Computed values

- SrMgAsI (R-3m): PET-OMat-S+D3(BJ) (machine-learned potential) frequency of the lowest Γ-point optical mode (negative values denote imaginary frequencies) 37.79 cm-1
- SrMg2N2 (P-3m1), +1% biaxial strain in the (0001) plane: r²SCAN frequency of the lowest Γ-point optical mode (negative values denote imaginary frequencies) 139.5 cm-1, orientation-averaged phonon thermal conductivity at room temperature 10.14 W/m-K, phonon thermal conductivity perpendicular to the c-axis at room temperature 11.12 W/m-K, lattice thermal conductivity parallel to c (300 K) 8.192 W/m-K, isotopically pure lattice thermal conductivity κ_pure at room temperature, averaged over x, y and z 10.30 W/m-K
- NiAs-type niobium(II) sulfide (P6_3/mmc), +1.5% biaxial strain in the (10-10) plane: LDA frequency of the lowest Γ-point optical mode (negative values denote imaginary frequencies) 139.4 cm-1
- 3R-molybdenum(IV) selenide, +1.5% uniaxial strain along [1-100], other dimensions held: optB86b-vdW total energy per atom referenced to zero strain 2.311 meV atom⁻¹, uniaxial stress σ (positive in tension) 2.530 GPa